crystal, symmetry, method, result
KAg2NbBr8, P-1, HSE, "computed smallest direct band-gap energy E_g,dir 0.94 eV; computed band gap in the presence of spin-orbit coupling 0.93 eV"
Ca5V3O13, P6_3/m, HSE, "computed smallest direct band-gap energy E_g,dir 3.43 eV"
C16H18Cl2O2Sn, P-1, HSE, "computed smallest direct band-gap energy E_g,dir 4.34 eV; computed band gap in the presence of spin-orbit coupling 4.25 eV; computed smallest direct gap including spin–orbit coupling (SOC) 4.35 eV"
TlNpSnBr6, P-31c, HSE, "computed smallest direct band-gap energy E_g,dir 3.34 eV"
RbHg2InS4, I222, HSE, "computed smallest direct band-gap energy E_g,dir 2.88 eV; computed band gap in the presence of spin-orbit coupling 2.68 eV; computed smallest direct gap including spin–orbit coupling (SOC) 2.89 eV"
RbPtPaTe3, Cmcm, r2SCAN+rVV10, "computed smallest direct band-gap energy E_g,dir 0.50 eV; computed band gap in the presence of spin-orbit coupling 0.23 eV"
MgVBr4, P2/m, HSE, "computed smallest direct band-gap energy E_g,dir 4.34 eV"
ScNpS3, Cmcm, HSE, "computed smallest direct band-gap energy E_g,dir 0.92 eV"
KCdVBr6, C2/c, HSE, "computed smallest direct band-gap energy E_g,dir 2.73 eV"
RbPaF6, Cmme, HSE, "computed smallest direct band-gap energy E_g,dir 6.38 eV; computed band gap in the presence of spin-orbit coupling 6.15 eV; computed smallest direct gap including spin–orbit coupling (SOC) 6.15 eV"
ZrSnTe3, Pnma, HSE, "computed smallest direct band-gap energy E_g,dir 0.63 eV; computed band gap in the presence of spin-orbit coupling 0.42 eV; computed smallest direct gap including spin–orbit coupling (SOC) 0.45 eV"
C14H20N2O2, P21/c, r2SCAN+rVV10, "computed smallest direct band-gap energy E_g,dir 3.23 eV"
C5H6Br2N2, Cmce, HSE, "computed smallest direct band-gap energy E_g,dir 3.86 eV; computed band gap in the presence of spin-orbit coupling 3.80 eV"
Ba3Sn2VO9, C2/m, HSE, "computed smallest direct band-gap energy E_g,dir 2.90 eV; computed band gap in the presence of spin-orbit coupling 2.87 eV"
Cs2CaThTe4, P2/m, HSE, "computed smallest direct band-gap energy E_g,dir 1.94 eV; computed band gap in the presence of spin-orbit coupling 1.69 eV; computed smallest direct gap including spin–orbit coupling (SOC) 1.69 eV"
RaPuO4(OH)·H2O, P-1, HSE, "computed smallest direct band-gap energy E_g,dir 3.64 eV"